DFT results

monoclinic AlIn2As3 (Cm) by DFT (PBEsol) → hole mass (harmonic mean over directions) 0.078 m_e
Zr4O4TeS3 (I4mm) by rev-vdW-DF2 → hole mass (harmonic mean over directions) 0.539 m_e, median energy of the optical transitions 4.371 eV
calcite-type InBO3 (R-3c), [1-100] axis strained uniaxially by -1% by r2SCAN meta-GGA (remark: doubtful) → hole mass (harmonic mean over directions) 1.505 m_e
orthorhombic LuYO3 (Pnma), biaxial ε∥ = +3%, (100) plane by r2SCAN meta-GGA → hole mass (harmonic mean over directions) 1.013 m_e, energy relative to the unstrained cell 18.09 meV/atom, mean in-plane stress, positive in tension 7.338 GPa
trigonal Zn3Mg3Se4Te2 (P3m1) by DFT (PBEsol) → hole mass (harmonic mean over directions) 0.417 m_e, shear modulus (Hill average) 17.68 GPa, Young's modulus (Hill average) 47.44 GPa, elastic constant C11 79.01 GPa, elastic constant C12 36.32 GPa
cubic Cs3SO4H (P-43m), [111] axis strained uniaxially by +1% by TASK → hole mass (harmonic mean over directions) 0.709 m_e
CSe2 (Cmce) by mTASK → hole mass (harmonic mean over directions) 1.409 m_e
Cs2Rb2KCuSb2 (R-3m) by OFR2 (remark: doubtful) → hole mass (harmonic mean over directions) 1.839 m_e
triclinic C8H12O4 (P-1), P = 2 GPa by r²SCAN+D3(BJ) (remark: doubtful) → hole mass (harmonic mean over directions) 2.167 m_e
triclinic C4H20Cl6Ir2O6 (P-1), biaxial ε∥ = -1.6%, (001) plane by r²SCAN+D3(BJ)-ATM (remark: doubtful) → hole mass (harmonic mean over directions) 7.985 m_e
CS2 (Pnma) by r²SCAN+rVV10 → hole mass (harmonic mean over directions) 2.221 m_e
triclinic C4H5NO4Se (P-1) by rVV10 (remark: doubtful) → hole mass (harmonic mean over directions) 4.407 m_e